Computed values

Q: What does DFT (LDA) give for B2 RhAl [Pm-3m]?
A: The density of states within about 0.2 eV of the Fermi level is 0.294 states/eV per atom, the mean Fermi velocity is 5.412 10⁵ m/s, the Drude plasma energy (mean over directions) is 4.872 eV and the resistivity times mean free path, ρλ (mean over directions) is 16.96 10⁻¹⁶ Ω m².

Task: estimate the PBE+D3(BJ) result for AuAgSn3 [C2].
Answer: density of states within about 0.2 eV of the Fermi level 0.373 states/eV per atom